Task: estimate the DFT (r2SCAN) result for Hf on Ga's site next to interstitial O in beta-Ga2O3 (C2/m) (in its lowest form at each charge) (remark: not checked against measurements).
Answer: defect relaxation volume in charge state -1 at EF = E_VBM 18.4 Å³, relaxation volume of the defect with charge -1, electron chemical potential at the CBM 11.2 Å³, strain derivative of the defect formation energy, dE_f/dε, for biaxial tension in the (001) plane, q = -1, EF at the VBM -301 meV/% and ∂E_form/∂ε for [100] uniaxial loading with free lateral relaxation, tensile strain positive, charge -1, Fermi energy at the VBM -50 meV/%

Task: estimate the DFT (r2SCAN) result for the selenium-gallium pair (SeSi–GaSi) in elemental silicon (Si) (global-minimum configuration found for each charge state).
Answer: defect relaxation volume in charge state +1 at EF = E_VBM 8.0 Å³, relaxation volume of the defect with charge +1, electron chemical potential at the CBM 5.2 Å³, strain derivative of the defect formation energy, dE_f/dε, for biaxial tension in the (001) plane, q = +1, EF at the VBM -61 meV/% and ∂E_form/∂ε for [110] uniaxial loading with free lateral relaxation, tensile strain positive, charge +1, Fermi energy at the VBM -29 meV/%

Task: estimate the hybrid DFT (HSE06) result for the hydrogen-scandium pair (H_i–Sc_Zr) in monoclinic zirconium(IV) oxide (global-minimum configuration found for each charge state) (remark: not checked against measurements).
Answer: Ω_rel at q = 0 -0.5 Å³, slope of the defect formation energy versus biaxial strain in the (001) plane (tensile positive) for charge state 0 -41 meV/% and slope of defect formation energy vs. axial tensile strain, uniaxial stress in the [100] direction, q = 0 -12 meV/%

Q: What does hybrid DFT (HSE06) give for the nitrogen-gallium pair (NC–GaSi) in 4H-carborundum (global-minimum configuration found for each charge state) (remark: not checked against measurements)?
A: The Ω_rel at q = 0 is 1.5 Å³, the slope of the defect formation energy versus biaxial strain in the (001) plane (tensile positive) for charge state 0 is -38 meV/% and the slope of defect formation energy vs. axial tensile strain, uniaxial stress in the [100] direction, q = 0 is -15 meV/%.

Q: What does DD-r²SCAN give for Ir on Ga's site in zinc-blende GaAs (F-43m) (in its lowest form at each charge) (remark: the spin is unsure)?
A: The defect relaxation volume in charge state -1 at EF = E_VBM is -0.7 Å³, the relaxation volume of the defect with charge -1, electron chemical potential at the CBM is -18.8 Å³, the strain derivative of the defect formation energy, dE_f/dε, for biaxial tension in the (001) plane, q = -1, EF at the VBM is 4 meV/% and the ∂E_form/∂ε for [110] uniaxial loading with free lateral relaxation, tensile strain positive, charge -1, Fermi energy at the VBM is 2 meV/%.

Q: What does hybrid DFT (HSE06) give for nickel at an interstitial site (Ni_i) in cubic yttrium sesquioxide (at the lowest point of the migration energy curve) (remark: not checked against measurements)?
A: The defect relaxation volume in charge state +2 at EF = E_VBM is 5.8 Å³ and the relaxation volume of the defect with charge +2, electron chemical potential at the CBM is 15.1 Å³.

Task: estimate the DFT (r2SCAN) result for the oxygen-aluminum pair (ON–AlSi) in beta-trisilicon tetranitride (global-minimum configuration found for each charge state) (remark: not checked against measurements).
Answer: Ω_rel at q = 0 2.7 Å³, slope of the defect formation energy versus biaxial strain in the (001) plane (tensile positive) for charge state 0 -40 meV/%, dE_f/dε for uniaxial stress ∥ [100] (ε > 0 in tension, q = 0, min. over orientations) -28 meV/% and strain derivative of the defect formation energy for uniaxial stress along [100] (tensile strain positive), charge state 0, maximum over defect orientations 6 meV/%

Task: estimate the hybrid DFT (HSE06) result for Be on Al's site next to Be on Al's site in wurtzite AlN (P63mc) (in its lowest form at each charge) (remark: not checked against measurements).
Answer: defect relaxation volume in charge state -1 at EF = E_VBM -6.0 Å³, relaxation volume of the defect with charge -1, electron chemical potential at the CBM -13.0 Å³, strain derivative of the defect formation energy, dE_f/dε, for biaxial tension in the (001) plane, q = -1, EF at the VBM 61 meV/%, strain derivative of the defect formation energy for uniaxial stress along [100] (tensile strain positive), charge state -1, EF at the VBM, minimum over defect orientations 21 meV/% and formation energy change per unit tensile strain under [100] uniaxial stress, highest value over orientations, q = -1, EF at the valence band maximum 23 meV/%

Q: What does DD-r²SCAN give for the calcium-calcium pair (CaLa–CaLa) in rhombohedral lanthanum aluminium oxide (global-minimum configuration found for each charge state) (remark: rough, as the host's stress is far from linear; not checked against measurements)?
A: The Ω_rel at q = 0 is -0.9 Å³, the slope of the defect formation energy versus biaxial strain in the (001) plane (tensile positive) for charge state 0 is 78 meV/%, the dE_f/dε for uniaxial stress ∥ [100] (ε > 0 in tension, q = 0, min. over orientations) is -39 meV/% and the strain derivative of the defect formation energy for uniaxial stress along [100] (tensile strain positive), charge state 0, maximum over defect orientations is 99 meV/%.

Q: What does DFT (r2SCAN) give for Y on Cd's site in zinc-blende CdTe (F-43m) (in its lowest form at each charge) (remark: not checked against measurements)?
A: The defect relaxation volume in charge state +1 at EF = E_VBM is 19.4 Å³, the relaxation volume of the defect with charge +1, electron chemical potential at the CBM is 32.2 Å³, the strain derivative of the defect formation energy, dE_f/dε, for biaxial tension in the (001) plane, q = +1, EF at the VBM is -32 meV/% and the ∂E_form/∂ε for [110] uniaxial loading with free lateral relaxation, tensile strain positive, charge +1, Fermi energy at the VBM is -16 meV/%.

Task: estimate the DFT (r2SCAN) result for the titanium-silicon pair (TiHf–SiHf) in monoclinic hafnium(IV) oxide (P21/c, no. 14) (global-minimum configuration found for each charge state) (remark: not checked against measurements).
Answer: defect relaxation volume in charge state -1 at EF = E_VBM 0.6 Å³ and relaxation volume of the defect with charge -1, electron chemical potential at the CBM -0.3 Å³

Q: What does DD-r²SCAN give for a scandium-on-boron substitution (ScB) in c-boron monoarsenide (global-minimum configuration found for each charge state) (remark: not checked against measurements)?
A: The defect relaxation volume in charge state +1 at EF = E_VBM is 20.5 Å³, the relaxation volume of the defect with charge +1, electron chemical potential at the CBM is 19.4 Å³, the strain derivative of the defect formation energy, dE_f/dε, for biaxial tension in the (001) plane, q = +1, EF at the VBM is -285 meV/%, the strain derivative of the defect formation energy for uniaxial stress along [110] (tensile strain positive), charge state +1, EF at the VBM, minimum over defect orientations is -194 meV/% and the formation energy change per unit tensile strain under [110] uniaxial stress, highest value over orientations, q = +1, EF at the valence band maximum is -86 meV/%.